{"compound": "protonolysis reaction Ta(OH)2I3(g) + H2O(g) → Ta(OH)3I2(g) + HI(g)", "method": "transition-state theory with Eckart tunneling on PW6B95-D3(BJ)//ωB97X-D3(BJ)", "remark": "the same calculation in ωB97M-V missed its lab check on rates; overstated, as the saddle lies below the reactants", "log10 of the rate constant in cm³ molecule⁻¹ s⁻¹ (100 °C, high-pressure limit)": -14.3, "log10 of the rate constant in cm³ molecule⁻¹ s⁻¹ (200 °C, high-pressure limit)": -14.3, "log10 of the rate constant in cm³ molecule⁻¹ s⁻¹ (300 °C, high-pressure limit)": -14.3, "log10 of the rate constant in cm³ molecule⁻¹ s⁻¹ (400 °C, high-pressure limit)": -14.2}
{"compound": "the gas-phase ligand exchange Rh(acac)(cod) + BCl3 → Rh(cod)Cl + BCl2OC(CH3)(CHC(CH3)(O))", "system": "acac: acetylacetonate, cod: 1,5-cyclooctadiene", "method": "transition-state theory with Eckart tunneling on ωB97M-V//ωB97X-D3(BJ)", "remark": "not checked against measurements; overstated, as the saddle lies below the reactants", "log10 of the rate constant in cm³ molecule⁻¹ s⁻¹ (100 °C, high-pressure limit)": -13.5, "log10 of the rate constant in cm³ molecule⁻¹ s⁻¹ (200 °C, high-pressure limit)": -13.9, "log10 of the rate constant in cm³ molecule⁻¹ s⁻¹ (300 °C, high-pressure limit)": -14.1, "log10 of the rate constant in cm³ molecule⁻¹ s⁻¹ (400 °C, high-pressure limit)": -14.3}
{"compound": "the gas-phase abstraction Zn(CH3)2 + NH2 → Zn(CH2)(CH3) + NH3", "method": "transition-state theory with Eckart tunneling on r2SCAN-D4//ωB97X-D3(BJ)", "log10 of the rate constant in cm³ molecule⁻¹ s⁻¹ (100 °C, high-pressure limit)": -13.7, "log10 of the rate constant in cm³ molecule⁻¹ s⁻¹ (200 °C, high-pressure limit)": -13.5, "log10 of the rate constant in cm³ molecule⁻¹ s⁻¹ (300 °C, high-pressure limit)": -13.3, "log10 of the rate constant in cm³ molecule⁻¹ s⁻¹ (400 °C, high-pressure limit)": -13.1}
{"compound": "gas-phase silyl group transfer between GeH4 and SiHCl3 producing GeH3SiCl3 and H2", "method": "transition-state theory with Eckart tunneling on CCSD(T)//ωB97X-D3(BJ)", "remark": "not checked against measurements; its basis overbinds saddles with such heavy atoms, so the barrier is probably too low", "log10 of the rate constant in cm³ molecule⁻¹ s⁻¹ (100 °C, high-pressure limit)": -52.8, "log10 of the rate constant in cm³ molecule⁻¹ s⁻¹ (200 °C, high-pressure limit)": -44.6, "log10 of the rate constant in cm³ molecule⁻¹ s⁻¹ (300 °C, high-pressure limit)": -39.1, "log10 of the rate constant in cm³ molecule⁻¹ s⁻¹ (400 °C, high-pressure limit)": -35.2}